DFT results

[DFT-PBEsol] GaAlN2 (P3m1, No. 156): density = 4.731 g/cm³, mean distance to the nearest neighbour = 1.910 Å, lattice constant a = 3.148 Å, lattice constant c = 5.100 Å, mean distance from the Ga site to its 4 nearest neighbours = 1.942 Å
[PET-OMAD-S (machine-learned potential)] Ca2AuAg (P4/mmm): energy of formation = -0.5 eV/atom